Computed values

With a search for other structures (r²SCAN, from learned potentials' guesses), we obtain for Pb₆Lu₂O₉ (Cccm, No. 66) a height above the crystal of the lowest other structure that a search finds of 15 meV per atom.